{"formula": "YSc2Al2", "sg": "P4/mbm", "xc": "r²SCAN", "CIELAB lightness": 73, "a* coordinate in CIELAB color space": 4, "CIE 1976 b* coordinate": 7, "C*": 8}
{"formula": "tetragonal Y4SiS3", "sg": "No. 139", "xc": "r²SCAN", "CIELAB lightness": 61, "a* coordinate in CIELAB color space": -2, "CIE 1976 b* coordinate": 2, "C*": 3}